r2SCAN+rVV10 run on Pm-3m LaPb3 (100) on a Fm-3m Cu (110) substrate, fit 4 finished: work of separation = 2.43 J/m², shortest distance across = 2.67 Å, contact potential = -1.20 eV
r2SCAN+rVV10 run on Pnnm CrB4 (001) on an Im-3m Nb (110) substrate finished: work of separation = 4.82 J/m², shortest distance across = 2.25 Å, contact potential = 0.175 eV